A surface Ge atom (bonded to 3 Ge, and to Cl of the adsorbate; 0.5 Å below the adsorbate-free surface's top heavy atom) beside reacted SiH3Cl (split into SiH3 (on Ge) and Cl (on Ge)) on bare Ge(100), with buckled dimers (p(2×2)) (coverage 0.78 per nm²) was studied in HSE06 ΔSCF on r2SCAN+rVV10 geometries (remark: its lab check passed, but had no case like this; a 3p hole stands in for the 3d one; other products may be lower), where its E_B(Ge 3d5/2) (adsorbate-free surface E_vac = 0, calibrated to one experimental line) equals 34.30 eV and its Ge 3d5/2 CLS relative to the substrate component equals 0.48 eV. Within r2SCAN ΔSCF on r2SCAN+rVV10 geometries, a surface Ge atom (bonded to H and 2 Ge, and to S of the adsorbate; 0.1 Å above the adsorbate-free surface's top heavy atom) beside adsorbed atomic S on Si0.5Ge0.5(100)-(2×1), with one H on each dimer atom (coverage 0.82 per nm²) (remark: its lab check passed, but had no case like this; one random arrangement of the alloy; a 3p hole stands in for the 3d one; a bond of the surface opens) is found to have an E_B(Ge 3d5/2) (adsorbate-free surface E_vac = 0, calibrated to one experimental line) of 34.35 eV, a Ge 3d5/2 CLS relative to the substrate component of 0.72 eV, a Ge 3d5/2 BE shift from the substrate line (initial-state part only) of 0.39 eV and a final-state (screening) contribution to the Ge 3d5/2 binding energy shift from the substrate line of 0.33 eV.